Simulation summary

Formula	Space group	Case	Theory	Remark	Result	experimental value
Hf2N2S	P63/mmc, hexagonal	-	revPBE	-	CBM effective mass 0.44 m_e	-
TaWS2Se2	P3m1, trigonal	-	DFT-LDA	-	density of states within about 0.4 eV of the Fermi energy 0.368 states/eV per atom	-
ZrSb	-	(001) thin film, ≈8 Å thick, Sb → Pb substitution at the outermost Sb sites	DFT (PBEsol)	-	mean NN distance 2.906 angstrom; separation of the outermost nuclei along the surface normal 7.009 angstrom; nearest-neighbour distance from a substitution site to the rest of the slab 2.960 angstrom	-
ordered CdS0.5Se0.5	P4/mmm, tetragonal	neutral Se-on-S antisite defect (SeS), supercell of 32 atoms	DFT (PBEsol)	-	average outward displacement of the defect's nearest neighbors 0.058 angstrom; maximum host-atom displacement Δr_max 0.062 angstrom	-
Al4Sb3N	P-43m, cubic	-	DFT (PBE)	doubtful	density of states within about 0.4 eV of the Fermi energy 0.317 states/eV per atom	-
rock-salt RbCl	Fm-3m	(001) surface, 16.3 Å film	PBE0@PBE	-	E_vac − E_VBM 7.46 eV	-
Sb2AsPO8	-	isolated sheet	r2SCAN meta-GGA	-	mixing energy relative to isostructural SbAsO4 and SbPO4 sheets 6.763 meV per atom	-
(100) alpha-cristobalite silicon dioxide surface	P43212, tetragonal	5.0 Å thin film	MACE-MPA-0+D3(BJ) (machine-learned potential)	-	surface energy γ 0.85 J/m^2	SiO2 (phase not stated): mean surface energy = 0.287 J/m² (surface free energy in vacuo)
LuIn3	Pm-3m	(111) surface, 5.2 Å film	DFT (PBE)	doubtful: it includes the strain energy of another functional's geometry	surface energy γ 0.69 J/m^2	-
(110) ordered NiGe0.5Si0.5 surface	Pmm2, orthorhombic	4.6 Å thin film	SevenNet-l3i5 (machine-learned potential)	-	surface energy γ 0.71 J/m^2	-
(010) Si2GeN4 surface	P21/m, monoclinic	4.4 Å thin film	DFT (PBE)	doubtful: it includes the strain energy of another functional's geometry	surface energy γ 2.53 J/m^2	-
(100) InAl6 surface	C2/m, monoclinic	14.2 Å thin film	PBE+D2	doubtful: it includes the strain energy of another functional's geometry	surface energy γ 1.08 J/m^2	-
CsLuS2	R-3m, rhombohedral	-	HSE06@PBE	-	computed lowest direct band-gap energy E_dir 3.839 eV	-
Ca3Ag3P2As	P3, trigonal	neutral native Ag interstitial (Ag_i), 27-atom supercell, referenced to the pure elements	DFT (PBEsol)	-	formation energy E_f 3.60 eV	-
ZnTiO3 (zinc metatitanate)	Pna21, orthorhombic	-	HSE06 hybrid DFT	-	computed energy band gap 4.49 eV	ZnTiO3 (R-3): band gap = 3.1 eV
(100) Na6PbO5 surface	I4mm, tetragonal	7.8 Å thin film	DFT (PBE)	-	surface energy γ 0.78 J/m^2	-
ordered BiSbS0.5Te2Se0.5	Cm, monoclinic	-	PBE+D3(BJ)	-	ΔH_mix relative to Bi2Sb2STe5 (C2/m) and Bi2Sb2SSe5 (C2/m) -0.576 meV per atom	-
SnP (tin monophosphide)	P-3m1, trigonal	(11-20) facet, 6.2 Å thin film	DFT (PBE)	-	surface energy γ 0.39 J/m^2	-
ordered Zn0.5Mg0.5Se0.5Te0.5	P3m1, trigonal	neutral Mg-on-Zn antisite defect (MgZn), 36-atom supercell, referenced to the pure elements	SevenNet-l3i5 (machine-learned potential)	-	formation energy E_f -1.16 eV	-
Na3VO4 (trisodium vanadate)	I-42m, tetragonal	vanadium-site Mo (Mo_V), site fraction 1/4	DFT (PBEsol)	-	substitution energy 2.93 eV	-
ordered Zr0.5Ti0.5NCl	P2/m, monoclinic	isolated sheet, 1 ML	HSEsol	-	E_vac − E_VBM 7.41 eV	-
(11-20) ordered Ga0.5In0.5As0.5Sb0.5 surface	P3m1, trigonal	6.6 Å thin film	DFT (PBE)	-	computed lowest direct band-gap energy E_dir 1.054 eV	-
(11-20) ordered Cd0.5Hg0.5Se surface	P3m1, trigonal	4.3 Å thin film	DFT-LDA	-	computed lowest direct band-gap energy E_dir 1.837 eV	-
(100) CdZn2Te3 surface	I-4m2, tetragonal	6.6 Å thin film	DFT (PBEsol)	-	EA 3.73 eV	-
NbSeTe	P-6m2, hexagonal	neutral Se-on-Te antisite defect (SeTe), 24-atom supercell, referenced to the pure elements	PBE+D3(BJ)	-	formation energy E_f -0.68 eV	-
(11-20) ordered Sc0.5Ga0.5N surface	P3m1, trigonal	5.1 Å thin film	DFT (PBEsol)	doubtful: it includes the strain energy of another functional's geometry	surface energy γ 1.64 J/m^2	-
GaTe	R3m	sheet, 1 layer	rSCAN	-	E_vac − E_VBM 5.57 eV	GaTe (C2/m): ionisation energy = 4.95 eV
SnMgO2	Aem2, orthorhombic	isolated sheet, 1 ML	HSE06@PBE	-	EA 2.97 eV	-
ordered WSe1.5Te0.5	P21/m, monoclinic	-	PET-MAD-S 1.6+D3(BJ) (machine-learned potential)	-	minimum optical phonon frequency ω_min at the Γ point (imaginary modes negative) 18.80 cm^-1	-
Cd5HgS2Se4	P3m1, trigonal	-	DFT (PBE)	-	unit-cell parameter a 4.332 angstrom; lattice constant c 21.21 angstrom	-
(110) CoCuAl surface	I4mm, tetragonal	8.0 Å thin film	PET-OMat-S (machine-learned potential)	-	surface energy γ 1.74 J/m^2	-
WReMoS3Se3	-	isolated sheet	DFT (PBE)	doubtful	density of states within about 0.4 eV of the Fermi energy 0.351 states/eV per atom	-